## a-Fe0.67B0.21W0.12
DFT (r2SCAN) results
remark: a learned potential made the glass
harmonic heat capacity at 100 K: 0.183 kJ/(kg K)
harmonic heat capacity at 150 K: 0.254 kJ/(kg K)
harmonic heat capacity at 200 K: 0.298 kJ/(kg K)
harmonic heat capacity at 250 K: 0.326 kJ/(kg K)
harmonic heat capacity at 300 K: 0.344 kJ/(kg K)
harmonic heat capacity at 400 K: 0.365 kJ/(kg K)

## melt-quenched amorphous Ge0.5Zn0.4Al0.1O1.55
r²SCAN+rVV10 results
remark: a learned potential made the glass
harmonic heat capacity at 100 K: 0.221 kJ/(kg K)
harmonic heat capacity at 150 K: 0.324 kJ/(kg K)
harmonic heat capacity at 200 K: 0.404 kJ/(kg K)
harmonic heat capacity at 250 K: 0.467 kJ/(kg K)
harmonic heat capacity at 300 K: 0.515 kJ/(kg K)
harmonic heat capacity at 400 K: 0.579 kJ/(kg K)

## melt-quenched amorphous Al0.59Sc0.34Hf0.07O1.54
r²SCAN+rVV10 results
remark: a learned potential made the glass
harmonic heat capacity at 100 K: 0.203 kJ/(kg K)
harmonic heat capacity at 150 K: 0.346 kJ/(kg K)
harmonic heat capacity at 200 K: 0.467 kJ/(kg K)
harmonic heat capacity at 250 K: 0.563 kJ/(kg K)
harmonic heat capacity at 300 K: 0.637 kJ/(kg K)
harmonic heat capacity at 400 K: 0.734 kJ/(kg K)

## a-Fe0.67Ti0.19Zr0.14
DFT (r2SCAN) results
remark: a learned potential made the glass; some cells are partly ordered
harmonic heat capacity at 100 K: 0.247 kJ/(kg K)
harmonic heat capacity at 150 K: 0.324 kJ/(kg K)
harmonic heat capacity at 200 K: 0.361 kJ/(kg K)
harmonic heat capacity at 250 K: 0.381 kJ/(kg K)
harmonic heat capacity at 300 K: 0.392 kJ/(kg K)
harmonic heat capacity at 400 K: 0.404 kJ/(kg K)

## an amorphous solid of 12.1% Na2O, 13.5% K2O, 15.9% BaO, 4.3% Al2O3, 54.2% P2O5 by moles
r²SCAN+rVV10 results
remark: a learned potential made the glass
harmonic heat capacity at 100 K: 0.309 kJ/(kg K)
harmonic heat capacity at 150 K: 0.429 kJ/(kg K)
harmonic heat capacity at 200 K: 0.524 kJ/(kg K)
harmonic heat capacity at 250 K: 0.599 kJ/(kg K)
harmonic heat capacity at 300 K: 0.661 kJ/(kg K)
harmonic heat capacity at 400 K: 0.755 kJ/(kg K)

## melt-quenched amorphous ZrTiOx (Zr:Ti = 87:13)
r²SCAN+rVV10 results
remark: a learned potential made the glass
harmonic heat capacity at 500 K: 0.568 kJ/(kg K)
harmonic heat capacity at 600 K: 0.587 kJ/(kg K)

## amorphous Si70Ca24Ba6 oxynitride with 68% N
r²SCAN+rVV10 results
remark: a learned potential made the glass
harmonic heat capacity at 500 K: 0.816 kJ/(kg K)
harmonic heat capacity at 600 K: 0.865 kJ/(kg K)

## melt-quenched amorphous silicon calcium oxynitride (Si0.53Ca0.47O0.813N0.478)
r²SCAN+rVV10 results
remark: a learned potential made the glass
harmonic heat capacity at 100 K: 0.267 kJ/(kg K)
harmonic heat capacity at 150 K: 0.419 kJ/(kg K)
harmonic heat capacity at 200 K: 0.540 kJ/(kg K)
harmonic heat capacity at 250 K: 0.636 kJ/(kg K)
harmonic heat capacity at 300 K: 0.713 kJ/(kg K)
harmonic heat capacity at 400 K: 0.822 kJ/(kg K)

## non-crystalline Si37C38H25 (at.%, density 1.793 g/cm³)
r²SCAN+rVV10 results
remark: a learned potential made the glass
harmonic heat capacity at 100 K: 0.188 kJ/(kg K)
harmonic heat capacity at 150 K: 0.362 kJ/(kg K)
harmonic heat capacity at 200 K: 0.535 kJ/(kg K)
harmonic heat capacity at 250 K: 0.694 kJ/(kg K)
harmonic heat capacity at 300 K: 0.830 kJ/(kg K)
harmonic heat capacity at 400 K: 1.03 kJ/(kg K)

## amorphous Hf58La21Si21 oxide
r²SCAN+rVV10 results
remark: a learned potential made the glass
harmonic heat capacity at 100 K: 0.136 kJ/(kg K)
harmonic heat capacity at 150 K: 0.199 kJ/(kg K)
harmonic heat capacity at 200 K: 0.249 kJ/(kg K)
harmonic heat capacity at 250 K: 0.286 kJ/(kg K)
harmonic heat capacity at 300 K: 0.314 kJ/(kg K)
harmonic heat capacity at 400 K: 0.352 kJ/(kg K)

## melt-quenched amorphous Te0.42As0.32Se0.26
r²SCAN+rVV10 results
remark: a learned potential made the glass
harmonic heat capacity at 100 K: 0.195 kJ/(kg K)
harmonic heat capacity at 150 K: 0.223 kJ/(kg K)
harmonic heat capacity at 200 K: 0.235 kJ/(kg K)
harmonic heat capacity at 250 K: 0.242 kJ/(kg K)
harmonic heat capacity at 300 K: 0.245 kJ/(kg K)
harmonic heat capacity at 400 K: 0.249 kJ/(kg K)

## melt-quenched amorphous Al0.61Si0.25B0.14O1.63
r²SCAN+rVV10 results
remark: a learned potential made the glass
harmonic heat capacity at 500 K: 1.03 kJ/(kg K)
harmonic heat capacity at 600 K: 1.09 kJ/(kg K)

## amorphous Zr64Si36
DFT (r2SCAN) results
remark: a learned potential made the glass
harmonic heat capacity at 500 K: 0.352 kJ/(kg K)
harmonic heat capacity at 600 K: 0.356 kJ/(kg K)

## amorphous Co65B22Zr13
DFT (r2SCAN) results
remark: a learned potential made the glass
harmonic heat capacity at 500 K: 0.447 kJ/(kg K)
harmonic heat capacity at 600 K: 0.455 kJ/(kg K)

## melt-quenched amorphous Si-N (11 at.% N, balance Si, ρ = 2.512 g/cm³)
r²SCAN+rVV10 results
remark: a learned potential made the glass
harmonic heat capacity at 500 K: 0.843 kJ/(kg K)
harmonic heat capacity at 600 K: 0.870 kJ/(kg K)

## melt-quenched amorphous lanthanum hafnium oxynitride (La0.62Hf0.38O0.935N0.503)
r²SCAN+rVV10 results
remark: a learned potential made the glass
harmonic heat capacity at 500 K: 0.319 kJ/(kg K)
harmonic heat capacity at 600 K: 0.327 kJ/(kg K)

## non-crystalline Si10C55H35 (at.%, density 2.283 g/cm³)
r²SCAN+rVV10 results
remark: a learned potential made the glass; the glass is under strong stress
harmonic heat capacity at 100 K: 0.188 kJ/(kg K)
harmonic heat capacity at 150 K: 0.360 kJ/(kg K)
harmonic heat capacity at 200 K: 0.536 kJ/(kg K)
harmonic heat capacity at 250 K: 0.709 kJ/(kg K)
harmonic heat capacity at 300 K: 0.876 kJ/(kg K)
harmonic heat capacity at 400 K: 1.17 kJ/(kg K)

## melt-quenched amorphous SiCNH (atomic ratio Si:C:N:H = 53:10:11:26, ρ = 2.254 g/cm³)
r²SCAN+rVV10 results
remark: a learned potential made the glass; the alloy has partly unmixed
harmonic heat capacity at 100 K: 0.281 kJ/(kg K)
harmonic heat capacity at 150 K: 0.457 kJ/(kg K)
harmonic heat capacity at 200 K: 0.604 kJ/(kg K)
harmonic heat capacity at 250 K: 0.722 kJ/(kg K)
harmonic heat capacity at 300 K: 0.816 kJ/(kg K)
harmonic heat capacity at 400 K: 0.952 kJ/(kg K)

## melt-quenched amorphous Si0.61P0.25Al0.14O2.06
r²SCAN+rVV10 results
remark: a learned potential made the glass; the cells have voids
harmonic heat capacity at 500 K: 0.966 kJ/(kg K)
harmonic heat capacity at 600 K: 1.03 kJ/(kg K)

## amorphous Fe44Co36B20
DFT (r2SCAN) results
remark: a learned potential made the glass
harmonic heat capacity at 100 K: 0.231 kJ/(kg K)
harmonic heat capacity at 150 K: 0.329 kJ/(kg K)
harmonic heat capacity at 200 K: 0.387 kJ/(kg K)
harmonic heat capacity at 250 K: 0.423 kJ/(kg K)
harmonic heat capacity at 300 K: 0.448 kJ/(kg K)
harmonic heat capacity at 400 K: 0.476 kJ/(kg K)

## melt-quenched amorphous Si-N (8 at.% N, balance Si, ρ = 2.439 g/cm³)
r²SCAN+rVV10 results
remark: a learned potential made the glass
harmonic heat capacity at 100 K: 0.283 kJ/(kg K)
harmonic heat capacity at 150 K: 0.446 kJ/(kg K)
harmonic heat capacity at 200 K: 0.571 kJ/(kg K)
harmonic heat capacity at 250 K: 0.659 kJ/(kg K)
harmonic heat capacity at 300 K: 0.720 kJ/(kg K)
harmonic heat capacity at 400 K: 0.796 kJ/(kg K)

## melt-quenched amorphous Al0.57Si0.2B0.16Sr0.07O1.57
r²SCAN+rVV10 results
remark: a learned potential made the glass
harmonic heat capacity at 100 K: 0.250 kJ/(kg K)
harmonic heat capacity at 150 K: 0.402 kJ/(kg K)
harmonic heat capacity at 200 K: 0.535 kJ/(kg K)
harmonic heat capacity at 250 K: 0.645 kJ/(kg K)
harmonic heat capacity at 300 K: 0.736 kJ/(kg K)
harmonic heat capacity at 400 K: 0.868 kJ/(kg K)

## melt-quenched amorphous silicon boron oxynitride (Si0.92B0.08O0.121N1.226)
r²SCAN+rVV10 results
remark: a learned potential made the glass
harmonic heat capacity at 500 K: 0.973 kJ/(kg K)
harmonic heat capacity at 600 K: 1.05 kJ/(kg K)

## melt-quenched amorphous Al0.73Si0.16Zr0.11O1.64
r²SCAN+rVV10 results
remark: a learned potential made the glass
harmonic heat capacity at 500 K: 0.903 kJ/(kg K)
harmonic heat capacity at 600 K: 0.952 kJ/(kg K)